Simulation summary

Y2TeSe2 in C2/m
functional: hybrid DFT (HSE06)
calculated E_g (direct): 1.72 eV
ρ_calc: 4.96 g/cm^3
formation energy with respect to competing phases: 9 meV per atom

Br3KMn in Pnma, #62
functional: DFT (r2SCAN)
ρ_calc: 3.81 g/cm^3
formation energy with respect to competing phases: 16 meV per atom
cohesion energy: 3.15 eV per atom
observed: density 3.87 g/cm³ (NH4CdCl3 type, powder, X-ray)

Mn4Rh in I4/m, #87
functional: DFT-PBE
ρ_calc: 8.64 g/cm^3
formation energy with respect to competing phases: 53 meV per atom
cohesion energy: 4.32 eV per atom
electronic density of states at the Fermi level N(E_F): 0.72 per eV per atom

Ca3Ir3Nd2O12 in P-62m, #189
functional: DFT-PBE
E_f: -2.10 eV per atom

Ba2BiO6Tl in R-3, #148
functional: DFT (r2SCAN)
ρ_calc: 8.20 g/cm^3
cohesion energy: 4.41 eV per atom

B2EuF2O3 in P31m, #157
functional: PBE0
PBE0 band gap: 5.78 eV

AlRbSb2 in P42/mnm, #136
functional: r2SCAN+rVV10
magnetic moment per atom: 0.00 μB/atom

RbInSnI6 in Imma
functional: r2SCAN+rVV10
volume per atom: 51.8 Å^3/atom